interstitial O near the interface of amorphous SiO2 on amorphous InGaZnO4, 2.9 Å into the amorphous InGaZnO4 from interface 2, bonded to 2 O + 1 Zn at charge +2, bonded to 1 In + 1 Si + 2 Zn at charge -2; HSE06 (remark: one site in one model; a metastable level; includes a wider rearrangement of the stack; not converged with the cell's size; an unsure charge correction; its depth differs with its charge; this method missed its lab check); (-1/-2) charge transition level above the VBM of amorphous InGaZnO$_{4}$ 1.48 eV; depth of the (-1/-2) defect level below the conduction band edge of amorphous InGaZnO$_{4}$ 1.14 eV; (-1/-2) charge transition level above the VBM of amorphous SiO$_{2}$ 2.65 eV; depth of the (-1/-2) defect level below the conduction band edge of amorphous SiO$_{2}$ 4.82 eV